Calculated properties

Ti2HfSiC4 (space group P3m1), +1.6% biaxial strain in (0001), no Poisson relaxation by PBEsol (remark: doubtful) -> ε(0) 27.2
In2Al3N5 (space group R3m) by PBEsol (remark: doubtful) -> ε(0) 10.5
Ti2Ge5C7 (space group R3m) by PBEsol -> ε(0) 16.4
AlYO3 (space group P2_1/m) by PBEsol -> ε(0) 9.0 [experiment: AlYO3 (Pnma): static permittivity = 16 (300 K, at 10 GHz)]
TiSc2CaO6 (space group R3) by r2SCAN -> ε(0) 20.9
Ga4AlN5 (space group I4/m) by r2SCAN -> ε(0) 41.0
lime (CaO), ε_[110] = +0.8%, uniaxial by r²SCAN+D3(BJ) -> ε(0) 13.7 [experiment: unstrained CaO (Fm-3m): static permittivity = 12.2 (single crystal, 298 K)]
Ca4H6BrCl (space group C2/m), (010) biaxial strain, ε = +1.5% by r2SCAN -> ε(0) 14.1
B8 MgTe, (11-20) biaxial strain, ε = +1.5% by PBEsol -> ε(0) 20.5 [experiment: unstrained MgTe (β, wurtzite, P63mc): static permittivity = 6.1]
InAl3P3As (space group Pmm2), +1.5% biaxial strain in the (001) plane, other dimensions held by r2SCAN -> ε(0) 10.6
K2TeO3 (space group P321) by r²SCAN+D3(BJ) -> ε(0) 6.4
SrAgO2 (space group C2/m), +2.4% uniaxial strain along [001] by r2SCAN (remark: doubtful) -> ε(0) 17.2
In2AlGaP3As (space group Cm), -0.5% biaxial strain in the (010) plane by PBEsol (remark: doubtful) -> ε(0) 13.4
Li7O2I3 (space group I4/mmm) by r2SCAN -> ε(0) 11.0
ZrCdK2O4 (space group I-4), keeping the K2CdTiO4 lattice by r2SCAN -> ε(0) 7.8
LuLaSe3 (space group Pnma) by PBEsol -> ε(0) 21.1
SiO2 (space group P2_1/c), -2.4% biaxial strain in (001), no Poisson relaxation by PBEsol -> ε(0) 4.1 [experiment: unstrained SiO2 (amorphous): static permittivity = 3.9 (298 K)]
sphalerite (ZnS) by BLYP+D3(BJ) -> ε(0) 8.9 [experiment: static permittivity = 8.3 (sphalerite, at 10^12 Hz)]
AgAl3As2Se2 (space group P-4m2) by r2SCAN -> ε(0) 9.2
TeO2 (space group C2), +3% biaxial strain in (100), no Poisson relaxation by PBEsol (remark: doubtful: it relaxed to a cell whose proportions differ from the given one's by over 8%) -> ε(0) 23.4 [experiment: unstrained TeO2 (P41212): static permittivity = 23.4 (single crystal, 298 K)]
Mg4GeSe5 (space group I4/m), (001) biaxial strain, ε = +0.5% by PBEsol -> ε(0) 52.0
TiSiO4 (space group P63mc) by PBEsol -> ε(0) 4.9 [experiment: Ti0.5Si0.5O2 (alloy): static permittivity = 23 (sol-gel film calcined at 600 C, 0.5 kHz to 13 MHz, approximate)]
LaSbO4 (space group C2/c) by r²SCAN+D4 -> ε(0) 14.1
ZrGeO4 (space group I4_1/a), +4.5% biaxial strain in (001), no Poisson relaxation by r2SCAN -> ε(0) 21.9